DFT results

Crystal, Case, Functional, Remark, Result
reaction TiCpCl2* → TiCpCl* + Cl* on Si-terminated C49-TiSi2(021) (axes a < c < b), -, RPBE//rev-vdW-DF2, this method puts whole depositions too far uphill; the surface itself rearranges, energy of reaction with all species adsorbed separately -0.10 eV
otherwise clean silicon (001)-(2×1) surface whose top atomic layer is germanium, "reaction C2H5* → H* + C2H4(g) (β-hydride elimination; the group's β H atom goes to a surface Ge atom that is two bonds from its site) at the two atoms of one dimer (Ge-C2H5 and Ge-H), A = 2.36 nm² per surface cell", rev-vdW-DF2//r2SCAN+rVV10, "not checked against measurements; a state with two lone dangling bonds may have a lower, spin-polarized form", "reaction energy, final state = products on the surface before desorption 1.28 eV"
amorphous Si3N4 with 4.3 NH2 and 4.3 NH per nm², "reaction N-H* + HfCp2Cl2 → N-Hf(C5H5)2Cl* + HCl (HfCp2Cl2 = dichlorobis(cyclopentadienyl)hafnium) at a full inhibitor layer of acetic acid (bound by AcOH + NH2* → C2H3O2* + NH3; 4.3 per nm²), less one molecule per cell,, 1.16 nm² cell", HSE06-D3(BJ)//r2SCAN+rVV10, not checked against measurements; a spectator ligand has slipped on or left its metal; its edge-sharing tetrahedra may be unusually reactive; one patch of a glass that a learned potential made; the slab has a lower form, "final-state energy with products adsorbed, relative to reactants at infinite separation 1.74 eV"
elementary step SiF2* + * → SiF* + F* on tetragonal WSi2(112) with Si termination, -, r2SCAN+rVV10//rev-vdW-DF2, not checked against measurements; the surface itself rearranges, energy of reaction with all species adsorbed separately -0.14 eV